First-principles data

At the r2SCAN level, Hf<sub>2</sub>Ni<sub>5</sub>N (space group No. 63) shows an average volume per atom of 12.5 Å^3/atom.

According to r2SCAN, V3MnC2(101) (space group Pc) has a surface energy of 2.98 J m-2.

According to r2SCAN, BeSeO<sub>4</sub> (space group No. 82) has a formation enthalpy of -1.43 eV/atom. Experiment gives BeSeO4 (phase not stated) a formation enthalpy of -890.36 kJ/mol (298.15 K).

At the HSE06 level, AgHgCl<sub>4</sub> (space group No. 14) shows a calculated band gap E<sub>g</sub> of 0.00 eV.

At the PBEsol+DMFT at 600 K with a fixed double counting level, NbCr4Al8 (space group I4/mmm) (double counting: fixed, bands: pbesol, kelvin: 600) shows a magnetic-ion share of the DMFT DOS at the gap edge where that share is smaller (0 if gapless or if a wide band sets the gap) of 0.00 %.

According to r²SCAN+rVV10, Fr<sub>5</sub>BiH<sub>2</sub> (space group No. 72) has an average volume per atom of 44.0 Å^3/atom.

At the r²SCAN+U+rVV10 level, BiCo2GaO5 (space group P21/c) shows a net magnetization of 0.00 μ_B/atom.

At the r²SCAN+DMFT at 600 K with a fixed double counting level, LiBeSc<sub>5</sub>V<sub>2</sub>N<sub>8</sub> (space group No. 156) (double counting: fixed, bands: r2scan, kelvin: 600) shows a magnetic-ion share of the DMFT DOS at the gap edge where that share is smaller (0 if gapless or if a wide band sets the gap) of 0.00 %.

According to G0W0@r²SCAN, K<sub>2</sub>Mo<sub>2</sub>O<sub>7</sub> (space group No. 15) (start: r²SCAN) has a minimum direct G0W0 band gap (r2SCAN starting point) of 7.23 eV and a minimum direct gap minus fundamental gap from G0W0 on top of r2SCAN of 0.00 eV.

At the r2SCAN level, SrSc<sub>2</sub>SiO<sub>6</sub> (space group No. 36) shows a density of 3.92 g/cc, a formation energy ΔE<sub>cp</sub> relative to the most competing phases of 98 meV per atom and an energy of cohesion of 6.62 eV/atom.

At the r²SCAN+U level, Ca<sub>4</sub>MgO<sub>5</sub> (space group No. 166) (spin polarization neglected) shows a formation enthalpy of -3.19 eV/atom.

At the r²SCAN+rVV10 level, Sn<sub>3</sub>Se<sub>5</sub> (space group No. 164) shows a net magnetization of 0.00 μ_B/atom.

At the r²SCAN+DMFT at 600 K level, VO (space group No. 59) (double counting: following, bands: r2scan, kelvin: 600) shows a DMFT fractional weight of one magnetic ion species in the states at the poorer gap edge of 92 %.

According to r2SCAN, MnCoPt (space group No. 164) has a net magnetization of 0.68 μ_B/atom.

According to r2SCAN, Au3VO4 (space group P-3m1) has a calculated direct gap E<sub>g</sub>^dir of 1.18 eV.

At the r2SCAN level, CdBeO<sub>2</sub> (space group No. 33) shows a density of 6.07 g/cc, a formation energy ΔE<sub>cp</sub> relative to the most competing phases of 90 meV per atom and an energy of cohesion of 4.67 eV/atom.